| Formula | Symmetry | Method | Mean interband ε2 from 800 to 2500 nm |
|---|---|---|---|
| orthorhombic Pd8AgSn2 | Immm, No. 71 | r2SCAN meta-GGA | 40 |
| orthorhombic ZrTa2C2 | Immm, No. 71 | r2SCAN meta-GGA | 22 |